Computed values

PBEsol on HSE06 geometries predicts that N replacing O adjacent to Al replacing Zr in monoclinic ZrO2 (charge -1, spin 1/2, on the O site with 3 Zr at a mean 2.09 Å, about C1 symmetry, nucleus: Zr with 6 O at 2.05 to 2.31 Å and 1 N at 2.22 Å, 2.22 Å from the atom with the most spin) (remark: this charge is never the stable one) has a quadrupole coupling eQVzz/h of ⁹¹Zr of -24.1 MHz and a net spin on the atom (in its Voronoi cell) of -0.006 electrons.
r²SCAN predicts that an O-vacancy center plus extra H in the near-interface region of the SiO2/Si(001) structure (1.1 Å deep in a-SiO2, measured from interface 1) (remark: one site in one model; one charge is only metastable; the passivant doesn't stay bonded at the defect; the same calculation in HSE06 missed its lab check) has a transition level above valence band of Si (+3/+1) of -1.60 eV.
HSE06 ΔSCF on r²SCAN+rVV10 geometries predicts that an N atom (in F2N; bonded to 2 F, and to Ge of the surface) of reacted NF3 (split into F2N (on Ge) and F (on Ge)) on Ge(100)-(2×1), with one H on each dimer atom (coverage 0.78 per nm²) (remark: other products may be lower; less sure, as electrons probably drifted into a level that the hole pulls down) has a core-level N 1s binding energy (from the vacuum level of the adsorbate-free surface, calibrated to one measured line) of 406.60 eV.
r²SCAN on HSE06 geometries gives W on Hf's site next to interstitial O in HfZrO4 (space group Pc) (polar orthorhombic phase, Hf and Zr in alternate (001) planes, charge +1, spin 1/2, about C1 symmetry, nucleus: O with 1 Hf at 1.97 Å and 2 Zr at 2.01 to 2.08 Å, 2.48 Å from the atom with the most spin) (remark: this charge is never the stable one; in a test radical the isotropic part was over 25% off the all-electron value) an isotropic ¹⁷O hyperfine coupling a of -3.50 MHz and an axial ¹⁷O hyperfine coupling b (A∥ = a + 2b) of -2.84 MHz.
r²SCAN predicts that the recoil ejection of Cl from the surface of amorphous InGaZnO4 slab, bare before 6.0 HCl per nm² were added (Cl recoil perpendicular to and away from the surface, site 0.59 Å below the outermost atom, 1 Cl–Zn surface bond, cell area 1.16 nm², 0 K) (remark: a learned potential made the glass) has a length of its Cl-Zn bond to the surface (before the kick) of 2.24 Å, a Bader charge of the kicked Cl (before the kick) of -0.64 e and a mean Bader charge of the Zn bonded to it (before the kick) of 1.19 e.
r²SCAN predicts that Cr_i migration in TaB2 (space group P6/mmm, #191) (remark: not checked against measurements; the ideal crystal is unstable in this method) has a migration barrier (within the (001) plane) of 2.38 eV, a migration barrier (in all three dimensions) of 2.99 eV, a solution energy at the highest saddle (against bulk Cr) of 9.21 eV, an energy of the true interstitial above the lowest form, where it takes a host atom's site of 1.70 eV and a migration barrier as a true interstitial, never resting on a host atom's site of 0.69 eV.
r²SCAN on r²SCAN+rVV10 geometries predicts that a surface O atom (bonded to H and 2 Zn; donating an H bond to O; 0.2 Å above the adsorbate-free surface's top heavy atom) beside the adsorbed product of the step O-ZnEt* + H2O2 → O-Zn(OEt)* + H2O (earlier: ZnEt2 binds at O-H and loses Et as C2H6) on hydroxylated (0001) surface of wurtzite ZnO with 5.6 bridging OH groups per nm² (at a coverage of 0.92/nm²) (remark: the slab has an unscreened polarization field; the product may have lower forms) has a Bader charge of O (ground state) of -1.29 e and a Bader charge of O (with the core hole, counting its charge) of -0.87 e.
ωB97M-V/C-PCM//B3LYP-D4 predicts that aqueous In-As scission with HBr as the etching species (In(OH)2(H2O)-AsH2 cluster for InAs) (3 additional explicit water molecules, 1 M preassociated etchant, incoming ligand binds to the metal first) (remark: this method missed its lab check; in ωB97M-V/SMD it lies below a neighboring minimum, so is no barrier from that side; includes the metal's uptake of water; the metal may hold too few waters) has a Gibbs energy of the third transition state relative to the separated reactants (In-As breaks, 25 °C) of -36.5 kJ/mol.
DD-PBE0 on HSE06 geometries gives interstitial Cu adjacent to Ga replacing Al in corundum (Al2O3) (charge 0, spin 1/2, about C3 symmetry, nucleus: Al with 6 O at 1.87 to 1.95 Å and 1 Cu at 2.28 Å, 4.37 Å from the atom with the most spin) (remark: this charge is never the stable one) a quadrupole coupling eQVzz/h of ²⁷Al of -2.79 MHz and a net spin on the atom (in its Voronoi cell) of 0.002 electrons.
RPBE//r²SCAN+rVV10 predicts that the reaction HBr(g) → HBr(surface, split or whole) on initially bare hexagonal La2O3(0001), after adsorbing 1.7 HBr per nm² (1.20 nm² cell) (remark: not checked against measurements) has a mean reaction energy (from zero up to this coverage) of -1.38 eV and a mean reaction energy (from 0.8 per nm² up to this coverage) of -1.54 eV.
G0W0@ωB97X-D3(BJ)//ωB97X-D3(BJ) predicts that gaseous Ru(allyl)Br(CO)3 (name: (allyl)bromotricarbonylruthenium) (remark: not checked against measurements) has a binding energy of occupied level 13 (counted from the highest, with levels of like energy grouped) of 19.2 eV, a binding energy of occupied level 14 (counted from the highest, with levels of like energy grouped) of 19.4 eV, a binding energy of occupied level 15 (counted from the highest, with levels of like energy grouped) of 19.5 eV, a binding energy of occupied level 16 (counted from the highest, with levels of like energy grouped) of 22.3 eV, a binding energy of occupied level 17 (counted from the highest, with levels of like energy grouped) of 22.4 eV and a binding energy of occupied level 18 (counted from the highest, with levels of like energy grouped) of 25.9 eV.
RPBE//r²SCAN+rVV10 predicts that the reaction O-WCl4* + NH3 → O-WCl3(NH2)* + HCl (co-reactant's ligand exchange; following O-H* + WCl5 → O-WCl4* + HCl; the grafted W is bonded to one O and one OH of the surface) on α-cristobalite SiO2(101) with 4.9 Q3 silanols (single Si-OH) per nm² (1.63 nm² surface cell) (remark: not checked against measurements) has an adsorption energy before reaction (negative if bound) of -1.36 eV, a reaction energy (from the separated reactants to the separated products) of -0.29 eV, a reaction energy (from the separated reactants to the separated products, at the best site found) of 0.01 eV, a reaction energy (from the separated reactants to the adsorbed products, before desorption) of -0.44 eV and a desorption energy of the gaseous product of 0.15 eV.
PBEsol gives an atomic F adsorbate on the (111)-oriented surface of Co (space group Fm-3m, #225) (F in a mid-terrace fcc site on unreconstructed vicinal (332), coordinated to 3 terrace Co, close-packed B-type steps (triangular microfacet), terrace width 11.3 Å, one F per 7.3 Å of step) (remark: not checked against measurements) an energy relative to its best terrace site of 0.05 eV.
LDA gives monoclinic Hf0.5Zr0.5O2, space group P21/c, with Sr on 6.25% and Nb on 12.5% of cation sites (zero stress, one Hf13Zr13Nb4Sr2O64 special quasirandom structure (SQS)) (remark: not checked against measurements) a calculated band gap (counting any defect levels) of 3.01 eV.
harmonic transition-state theory on optB88-vdW//rev-vdW-DF2 gives the reaction Ir(cod)(Cp)* → Ir(cod)* + (Cp)* on Ir(211) precovered with 7.7 NH per nm² (1.82 nm² cell, cod: 1,5-cyclooctadiene) (remark: the same calculation in rev-vdW-DF2 missed its lab check on clean surfaces' barriers; a lower path may have been missed; DFT didn't follow the whole path; may be too fast, as any rise to the separated fragments isn't counted) a log10 of the reaction probability per collision from the gas (300 °C, if the layer doesn't block it) of -11.6.
HSE06 predicts that Cl_i in a-In-Ga-Zn-O (In:Ga:Zn = 1:2:1) (at a site hosting a chloride anion at q = -1, Cl coordinated to Zn (2.30 Å) and In (2.82 Å), E_F = E_C, ½Cl2 reference) (remark: a learned potential made the glass; not checked against measurements; one site in one model) has a formation energy (charge -1) of -0.07 eV.
HSE06 + transition-state theory with r²SCAN prefactors predicts that one H trapped in an O vacancy in amorphous In2O3 (averaged over sites) (remark: a learned potential made the glass; not checked against measurements; in r2SCAN it would probably ionise first at some sites) has a log10 of the lowest-barrier hop's rate per second (charge +1, H moves among the metals, at 400 °C) of 0.2.
DD-PBE0 on HSE06 geometries predicts that Ag replacing Si in zincblende Si0.5Ge0.5 (space group F-43m, #216) (an ordered alloy, charge -1, spin 1, about C3v symmetry, nucleus: Si with 4 Ge at 2.37 to 2.41 Å, 3.9 Å from the atom with the most spin, mean of 3 alike) (remark: the ground state is unsure; the isotropic part lacks core polarization) has an isotropic ²⁹Si hyperfine coupling a of -4.79 MHz and an axial ²⁹Si hyperfine coupling b (A∥ = a + 2b) of -1.11 MHz.
G0W0@ωB97X-D3(BJ)//ωB97X-D3(BJ) predicts that gaseous ZnEt2(AsH3) (name: (arsine)diethylzinc) has a binding energy of occupied level 1 (counted from the highest, with levels of like energy grouped) of 8.5 eV.
r²SCAN-D4/SMD//B3LYP-D4 predicts that aqueous Ga-N scission with the HF/H3O⁺ pair as the etchant (GaCl2(H2O)-NHGa(OH)2(H2O) cluster for GaN) (3 additional explicit water molecules, 1 M preassociated etchant, incoming ligand binds to the metal first) (remark: this method missed its lab check; the change with temperature is unreliable; the metal has fewer neighbors than in many solids, so may react far more easily than its film; the metal may hold too few waters; ωB97M-V's barriers on metals are below measured ones; forms with a further bridge, which can be much lower, were left out) has a log10 of the Eyring rate per bond in s⁻¹ (80 °C, 1 mol/L of preassociated etchant) of 3.4.
rev-vdW-DF2//r²SCAN+rVV10 gives a neutral In atom on Si's site in H-covered Si(001)-2×1, strained by −1.5% in its plane (2.29 nm² cell) (remark: r2SCAN+rVV10 missed its lab check) a segregation energy from the ninth atomic layer to the top atomic layer (negative if favourable) of -0.47 eV, a segregation energy from the ninth atomic layer to the second atomic layer (negative if favourable) of -0.23 eV, a segregation energy from the ninth atomic layer to the third atomic layer (between the dimer rows) (negative if favourable) of -0.39 eV, a segregation energy from the ninth atomic layer to the third atomic layer (under a dimer row) (negative if favourable) of 0.08 eV, a segregation energy from the ninth atomic layer to the fourth atomic layer (between the dimer rows) (negative if favourable) of -0.25 eV and a segregation energy from the ninth atomic layer to the fourth atomic layer (under a dimer row) (negative if favourable) of 0.23 eV.
rev-vdW-DF2 predicts that an antiparallel bilayer of H-WTe2 on ZrS2 sliding from AbC AcA to AbC BaB stacking (sites lettered from the bottom, anions in capitals, strained to a common lattice) (remark: not checked against measurements) has a lattice constant of 3.589 Å.
LAK on r²SCAN geometries predicts that an O atom (bonded to 1 In and 2 Ga; 3.05 Å from the defect) at an O vacancy (charge +2; the missing O was bonded to 1 In, 1 Ga and 1 Zn; nearest metals Zn at 2.2 Å, In at 2.4 Å, Ga at 2.7 Å, Ga at 3.2 Å and Ga at 3.8 Å) in amorphous multicomponent oxide with In, Ga and Zn cations in a mole ratio of 1:4:1 (remark: such values missed their lab check; a learned potential made the glass) has a quadrupole coupling C_Q of ¹⁷O of 4.56 MHz.
harmonic transition-state theory on rev-vdW-DF2 predicts that acac(ads) + HCOOH(ads) → Hacac(ads) + HCOO(ads) on Rh(100) (Hacac: acetylacetone (enol), acac: acetylacetonate) (remark: this method missed its lab check on barriers) has a log10 of the backward rate constant in s⁻¹ (300 °C, per site at unit coverages) of 8.3.